Computed values

When the (10-11) surface of BaMgNiF6 (P-31c) (ending in F over Ba, from the bulk band edges) is calculated with r2SCAN+U, the conduction band minimum below the vacuum level is 1.45 eV.

We ran HSE on the (001) facet of tetragonal Nb2Ir2InSb (I-42d) (Nb2InSb-terminated, with 2 Ir beneath, from the bulk band edges) and found that its conduction band minimum below the vacuum level is 3.61 eV.

We ran r²SCAN on the (112) facet of tetragonal Ba2AgTeO6 (I4/m) (O-terminated, with O and O beneath, from the bulk band edges) and found that its conduction band minimum below the vacuum level is 5.72 eV.

We ran HSE on the (010) facet of monoclinic Ti3TaO8 (P2) (terminated by 2 O, with Ti beneath, from the bulk band edges) and found that its conduction band minimum below the vacuum level is 4.00 eV.

When the (20-1) facet of monoclinic Ag2Al2Se3S (C2) (Ag-terminated, with S beneath, from the bulk band edges) is calculated with HSE, the conduction band minimum below the vacuum level is 3.77 eV.

When the (001) facet of orthorhombic Cs3HgBr5 (Pnma) (Br-terminated, with Br and 2 Cs beneath, from the bulk band edges) is calculated with HSE, the conduction band minimum below the vacuum level is 3.57 eV.

When the (01-12) facet of rhombohedral Ba4HfO6 (R-3c) (O-terminated, with Ba and HfO beneath, from the bulk band edges) is calculated with r²SCAN, the conduction band minimum below the vacuum level is 1.05 eV.

We ran HSE on the (111) facet of half-Heusler ScRhTe (terminated by half a plane of Te, with Rh beneath, from the bulk band edges) and found that its conduction band minimum below the vacuum level is 4.03 eV.